Computed values

Compound; Space group; System; Method; Remark; Result; experimental value
Pd; Fm-3m; -3% biaxial strain in the (001) plane, other dimensions held; LAK; -; "DOS within ~0.2 eV of EF 2.042 states/eV per atom; average Fermi velocity 2.829 10⁵ m/s; energy relative to the unstrained structure 27.45 meV atom⁻¹; mean in-plane stress σ∥ (positive = tensile) -9.887 GPa"; -
manganese rhodium nitride Mn3RhN; Pm-3m, #221; +3.6% isotropic strain within the (001) plane; DFT-r2SCAN; doubtful; DOS within ~0.2 eV of EF 1.429 states/eV per atom; -
HfTiN; Cmmm; -0.5% uniaxial strain along [100]; SCAN; -; DOS within ~0.2 eV of EF 0.434 states/eV per atom; -
intermetallic Zr2OsCu; P4/mmm, #123; -; DFT-PBEsol; -; "DOS within ~0.2 eV of EF 0.801 states/eV per atom; average Fermi velocity 3.280 10⁵ m/s"; -
copper indium ditelluride; R-3m, #166; -; PBE+D3; -; "DOS within ~0.2 eV of EF 0.594 states/eV per atom; average Fermi velocity 6.647 10⁵ m/s"; -
Co4InGa; P-6m2; -; DFT-PBE; -; "DOS within ~0.2 eV of EF 1.662 states/eV per atom; spin polarisation near the Fermi level -64.74 %; highest spin moment of any atom 1.351 μ_B"; -
tantalum titanium carbide TaTiC2; P4/mmm, #123; -; DFT-PBE; -; "DOS within ~0.2 eV of EF 0.296 states/eV per atom; average Fermi velocity 6.970 10⁵ m/s"; -
cadmium bismuth telluride Cd2Bi2Te5; P-3m1, #164; +0.75% uniaxial strain parallel to [1-100]; rev-vdW-DF2; doubtful; DOS within ~0.2 eV of EF 0.092 states/eV per atom; -
titanium vanadium carbide TiVC2; R-3m, #166; +3.38% shear deformation between [1-100] and [0001]; LDA (VWN); -; "DOS within ~0.2 eV of EF 0.423 states/eV per atom; average Fermi velocity 4.003 10⁵ m/s"; -
copper(I) gallium oxide; P3m1, #156; -; DFT (LDA); -; "DOS within ~0.2 eV of EF 0.413 states/eV per atom; average Fermi velocity 1.236 10⁵ m/s; highest spin moment of any atom 0.000 μ_B"; -
C1 Ge3 Si4; P-43m, #215; (111) biaxial strain, ε∥ = +3%, ε⊥ = 0; DFT-PBEsol; doubtful; DOS within ~0.2 eV of EF 0.074 states/eV per atom; -
iron nickel boride FeNiB2; Pmn21, #31; +2.4% isotropic strain within the (001) plane; DFT (LDA); doubtful; DOS within ~0.2 eV of EF 0.416 states/eV per atom; -
intermetallic CoAl4; C2/m, #12; 10 GPa; DFT-PBE; -; DOS within ~0.2 eV of EF 0.392 states/eV per atom; -
intermetallic InSn; P63/mmc, #194; -; revPBE; doubtful: the k-mesh, or the interpolation on it, may be too coarse; "DOS within ~0.2 eV of EF 0.545 states/eV per atom; average Fermi velocity 10.86 10⁵ m/s"; -
Al3BP3Sb; P3m1; on the lattice of Ga3BP3Sb; DFT-PBE; -; DOS within ~0.2 eV of EF 0.150 states/eV per atom; -
Ge1 Ni1 Pt3 Si3; Pm, #6; -; DFT-PBE; -; DOS within ~0.2 eV of EF 0.296 states/eV per atom; -
NiAs-type PtSb; -; -; PW91; -; "DOS within ~0.2 eV of EF 0.458 states/eV per atom; average Fermi velocity 7.587 10⁵ m/s"; -
zirconium vanadium nitride Zr2VN3; P-6m2, #187; -; DFT-PBE; -; DOS within ~0.2 eV of EF 0.626 states/eV per atom; -
PtCu3Sn4; P2/m; -; rVV10; -; DOS within ~0.2 eV of EF 0.335 states/eV per atom; -
Br2 Mn1 P2 W1; P-6m2, #187; -; rev-vdW-DF2; -; "DOS within ~0.2 eV of EF 0.418 states/eV per atom; spin polarisation near the Fermi level -44.72 %; highest spin moment of any atom 4.311 μ_B"; -
potassium tungsten oxide KWO3; Pm-3m, #221; -; optB86b-vdW; -; DOS within ~0.2 eV of EF 0.208 states/eV per atom; -
HfSeTe; P-6m2; -1.5% biaxial strain in the (0001) plane; rev-vdW-DF2; -; DOS within ~0.2 eV of EF 0.375 states/eV per atom; -
intermetallic Fe2CoMn; R3m, #160; -; LAK; -; "DOS within ~0.2 eV of EF 0.643 states/eV per atom; average Fermi velocity 3.800 10⁵ m/s; spin polarisation near the Fermi level -47.02 %; highest spin moment of any atom 3.013 μ_B"; -
intermetallic MoRe; P3m1, #156; 4 GPa; RPBE; -; "DOS within ~0.2 eV of EF 1.116 states/eV per atom; average Fermi velocity 3.747 10⁵ m/s"; -
molybdenum chromium silicide MoCrSi2; P21, #4; -; DFT (LDA); -; DOS within ~0.2 eV of EF 0.892 states/eV per atom; -
intermetallic AgCu2Sn; Pm, #6; +3.6% uniaxial strain parallel to [001]; SCAN; -; DOS within ~0.2 eV of EF 0.224 states/eV per atom; -
B2 CoFe; Pm-3m; -; DFT-r2SCAN; -; "DOS within ~0.2 eV of EF 0.318 states/eV per atom; average Fermi velocity 7.067 10⁵ m/s; spin polarisation near the Fermi level -17.82 %; highest spin moment of any atom 3.068 μ_B"; ordered moment = 3 μB (B2, for Fe, ordered alloy, approximate value, polarised neutron diffraction)
cobalt nickel silicide CoNi2Si6; P-3m1, #164; -; DFT (LDA); -; DOS within ~0.2 eV of EF 0.177 states/eV per atom; -
CeCu2Ge2; I4/mmm; +2.25% biaxial strain in the (001) plane; DFT-PBE; doubtful; "DOS within ~0.2 eV of EF 1.332 states/eV per atom; spin polarisation near the Fermi level 70.07 %"; -
tantalum molybdenum boride TaMoB2; R-3m, #166; -; rSCAN; -; "DOS within ~0.2 eV of EF 0.318 states/eV per atom; average Fermi velocity 5.340 10⁵ m/s"; -
BiRuFe2O6; R3; -; PW91; "not the ground state; doubtful: the run may have ended in a false, metastable or unconverged electronic or spin state"; "DOS within ~0.2 eV of EF 0.844 states/eV per atom; spin polarisation near the Fermi level -27.73 %; highest spin moment of any atom 3.264 μ_B"; -
vanadium silicide VSi3; Pm-3n, #223; -; r²SCAN+rVV10; -; "DOS within ~0.2 eV of EF 0.441 states/eV per atom; spin polarisation near the Fermi level -64.90 %; highest spin moment of any atom 1.275 μ_B"; -